DFT results

r²SCAN+rVV10 gives the etch step F2(g) → F (near the surface, with no covalent bond to it) + F (on the site's own Si), with none of the surface's bonds parted, where F isn't free, but shares its unpaired electron with O, 2.1 Å away (the first reaction of F2 near the Si-O back bond of (*O)3SiF) on hydroxylated (101) surface of α-cristobalite SiO₂ with 4.9 single silanol groups nm⁻² (1.63 nm² surface cell) (remark: not checked against measurements) an adsorption energy E_ads prior to reaction, with negative values for exothermic adsorption of -0.20 eV. HSE06-D3(BJ)//r²SCAN+rVV10 predicts that the reaction P(SiH3)3(g) + Cl* → P(SiH3)2* + SiH3Cl(g) (exchange with a surface group; the two bonds swap partners) at a surface Si atom on Cl-covered Si(110) (1.25 nm² cell) (remark: not checked against measurements; includes the strain of a crowded layer) has an E_ads of the unreacted molecule (negative = bound) of -0.50 eV, an E(separated products) − E(separated reactants) of 0.42 eV, a reaction energy from separated reactants to adsorbed products, before desorption of 0.15 eV and an E_des of the gaseous product of 0.27 eV.